Q: What does DFT (r2SCAN) give for KNaHfF6 (P-31c, #163)?
A: The mean Bader effective charge Q_B of K is 0.92 e, the mean Bader effective charge Q_B of Na is 0.91 e, the mean Bader effective charge Q_B of Hf is 2.89 e and the mean Bader effective charge Q_B of F is -0.79 e.

Q: What does r2SCAN+rVV10 shifted to the HSE06 gap give for RbTl2ScBr6 (R-3)?
A: The n(0) is 1.92, the high-frequency dielectric constant is 3.68, the real refractive index (589 nm) is 1.98, the birefringence in the long-wavelength limit is 0.009, the birefringence (λ = 589 nm) is 0.009 and the V-number is 20.

Q: What does DFT (r2SCAN) give for CaSi (P212121, #19)?
A: The Si 3p electron count per atom (filled states) is 3.6 and the band center ε_3p − E_VBM of occupied Si states is -2.35 eV.

Task: estimate the DFT (r2SCAN) result for MoMn3Ga2C2 (P3m1, #156).
Answer: NN Mn–C separation 1.98 Å, NN Mo–C separation 2.11 Å and NN Mn–Ga separation 2.65 Å

Task: estimate the r2SCAN+rVV10 result for ordered KTe0.5Se1.5 (P21/c, #14).
Answer: Bader volume averaged over K sites 22.1 Å³, Bader volume averaged over Te sites 31.6 Å³ and Bader volume averaged over Se sites 43.6 Å³

Q: What does DFT (r2SCAN) give for Na2HgF4 (I41/amd)?
A: The NN Hg–F separation is 2.25 Å and the NN Na–F separation is 2.26 Å.

Task: estimate the r2SCAN+SOC result for HfFeZn2 (Cmcm, #63).
Answer: anisotropy constant K 2.10 MJ/m³, E_MAE 0.81 meV per magnetic atom, μ₀H_K 14 T, κ (magnetic hardness) 4.38, theoretical maximum energy product 27 kJ/m³ and magnetization due to electron spin 0.37 T

Task: estimate the DFT (r2SCAN) result for YGeSe (P4/nmm, #129).
Answer: interband imaginary permittivity ε″ at 0.5 eV 7.5, interband imaginary permittivity ε″ at 0.75 eV 9.5, interband imaginary permittivity ε″ at 1 eV 7.2, interband imaginary permittivity ε″ at 1.25 eV 16, interband imaginary permittivity ε″ at 1.5 eV 11 and interband imaginary permittivity ε″ at 2 eV 4.6

Task: estimate the DFT (r2SCAN) result for Cu6TiNbS8 (P-4m2, #115).
Answer: reflectance at 450 nm 32 %, reflectance at 550 nm 24 %, reflectance at 633 nm 22 % and reflectance at 650 nm 22 %

Task: estimate the DFT (r2SCAN) result for Ti4BN2 (Cmcm, #63).
Answer: ρλ product along the least favorable axis 29.0 ×10⁻¹⁶ Ω m²

Task: estimate the r2SCAN+U result for MnSeO3 (Pnma, #62).
Answer: rate of change of the band gap with pressure -47.8 meV/GPa, calculated volume deformation potential of the band gap a_V 4.17 eV, calculated direct band gap deformation potential ∂E_g,dir/∂ln V 4.21 eV, logarithmic derivative of the magnetic moment with respect to volume 0.09 and K 87.3 GPa

Q: What does DFT (r2SCAN) give for zircon-type LuAsO4?
A: The calculated direct band gap deformation potential ∂E_g,dir/∂ln V is -6.02 eV and the K is 148 GPa.

Q: What does r2SCAN+rVV10 give for CsRb2NbTe4 (I-42m, #121)?
A: The m_e* in the ab plane is 1.1 mₑ and the m_e*[001] is 0.69 mₑ.

Task: estimate the DFT (r2SCAN) result for BaSe2O5 (P21/c, #14).
Answer: G-modulus 20.5 GPa, elastic modulus 52.2 GPa, ν 0.27, crystal density 4.74 g/cm³, K 37.9 GPa and A^U 0.48

Q: What does DFT (r2SCAN) give for Rh2AuGa2 (P4/mbm, #127)?
A: The Ga 4p electron count per atom (filled states) is 2.1 and the occupied Ga 4p band center relative to the Fermi level is -4.15 eV.

Q: What does DFT (r2SCAN) give for Zr2Pt2GaSb (I-42d)?
A: The NN Zr–Pt separation is 2.66 Å, the NN Pt–Ga separation is 2.70 Å and the NN Pt–Sb separation is 2.74 Å.

Q: What does DFT (r2SCAN) give for Sc3Mg2Zr (P4/mmm)?
A: The ΔH_f is 0.0 eV/atom.

Task: estimate the DFT (r2SCAN) result for Pd5AgBi (P4/mmm, #123).
Answer: interband imaginary permittivity ε″ at 3 eV 11 and interband imaginary permittivity ε″ at 5 eV 4.9

Q: What does DFT (r2SCAN) give for SrGa4O7 (C2/c)?
A: The EFG V_zz (Sr) is -5.72 ×10²¹ V/m², the (V_xx − V_yy)/V_zz at the Sr site is 0.65, the size of the Sr NMR quadrupolar coupling C_Q is 42.2 MHz and the highest Sr NQR frequency is 6.79 MHz.

Task: estimate the r2SCAN+U shifted to the HSE06 gap result for Tl3Cd2MnF9 (P-3m1).
Answer: n(0) 1.76, high-frequency dielectric constant 3.11, real refractive index (589 nm) 1.80, birefringence in the long-wavelength limit 0.001, birefringence (λ = 589 nm) 0.001 and V-number 32

Q: What does r2SCAN+U give for beta-KCeF4?
A: The b-axis electron effective mass is 29 mₑ.

Q: What does DFT (r2SCAN) give for Sr2Rh3As2 (C2/m, #12)?
A: The NN Rh–As separation is 2.40 Å and the NN Sr–As separation is 3.12 Å.

Task: estimate the r2SCAN+U+rVV10 result for C4H6MnO6 (P212121, #19).
Answer: density of states effective mass for electrons 12 mₑ, effective conduction band density of states (300 K) 1e+21 cm^-3, separation between the lowest conduction band and the next one of the same spin 0.00 eV, hole effective mass 20 mₑ, m*_DOS,h 19 mₑ and hole effective density of states (Nv) at 300 K 2.1e+21 cm^-3

Task: estimate the r2SCAN+rVV10 shifted to the HSE06 gap result for C7H2Ag2O6 (C2/c).
Answer: n(0) 1.96, high-frequency dielectric constant 3.83, real refractive index (589 nm) 2.03, birefringence in the long-wavelength limit 0.534, birefringence (λ = 589 nm) 0.631 and V-number 15

Task: estimate the DFT (r2SCAN) result for YMgAgZn (F-43m, #216).
Answer: cell volume per atom 20 Å³ per atom

Task: estimate the DFT (r2SCAN) result for TiCuZn (P4/nmm, #129).
Answer: ε_1 at 633 nm -6.7 and ε″(633 nm) 32

Q: What does DFT (r2SCAN) give for Mn2Rh3In (Cmmm, #65)?
A: The incompressibility is 173 GPa.

Q: What does DFT (r2SCAN) give for TiNb2Mn3 (P4/mmm)?
A: The NN Nb–Mn separation is 2.61 Å and the NN Ti–Mn separation is 2.61 Å.

Task: estimate the DFT (r2SCAN) result for ordered YIr2Ge0.5Si1.5 (P-4m2, #115).
Answer: G-modulus 69.3 GPa, elastic modulus 185 GPa, ν 0.34, crystal density 10.9 g/cm³, K 190 GPa and A^U 0.02

Q: What does DFT (r2SCAN) give for Zr2N2Te (P-3m1) (remark: metallic, and in good metals electrons carry most of the heat)?
A: The Pugh's ductility index (B/G) is 1.94, the P-wave velocity V_P is 5.94 km/s, the transverse speed of sound is 3.28 km/s, the average acoustic velocity is 3.66 km/s, the θ_Debye is 426 K and the minimum phonon thermal conductivity is 1.1 W m⁻¹ K⁻¹.

Task: estimate the DFT (r2SCAN) result for La5AuIn2 (Pbam, #55).
Answer: mean Bader effective charge Q_B of La 1.06 e, mean Bader effective charge Q_B of Au -1.98 e and mean Bader effective charge Q_B of In -1.67 e

Q: What does DFT (r2SCAN) give for CsK5Ru2O9 (Pnma, #62)?
A: The EFG V_zz (Cs) is 6.44 ×10²¹ V/m², the (V_xx − V_yy)/V_zz at the Cs site is 0.63, the size of the Cs NMR quadrupolar coupling C_Q is 0.534 MHz and the highest Cs NQR frequency is 0.110 MHz.